[PBEsol] hexagonal ordered Hf₀.₂₅Zr₀.₇₅ in P6₃/mmc: formation energy = 0.00 eV per atom
[r²SCAN] monoclinic LaYTaNbO₈ in C2 (remark: doubtful: it includes the strain energy of another functional's geometry): formation energy = -3.47 eV per atom
[PBE+D3(BJ)] orthorhombic TaIrS₄ in Pmn2₁, two-dimensional crystal, layer count 1: formation energy = -0.79 eV per atom
[PBE] MoReS4 in Pm (remark: doubtful: it includes the strain energy of another functional's geometry): formation energy = -0.63 eV per atom
[PET-MAD-S 1.6 (machine-learned potential)] rhombohedral CuInSSe in R3m: formation energy = -0.55 eV per atom
[r2SCAN+D3(BJ)] monoclinic ordered SnSSe₀.₅Te₀.₅ in Cm, two-dimensional crystal, layer count 1 (remark: doubtful: it includes the strain energy of another functional's geometry): formation energy = -0.29 eV per atom
[PET-OMat-S (machine-learned potential)] tetragonal TaNbN in P4/nmm: formation energy = -0.72 eV per atom
[LDA] tetragonal Cs₃BrI₂ in P4/mmm (remark: doubtful: it includes the strain energy of another functional's geometry): formation energy = -1.91 eV per atom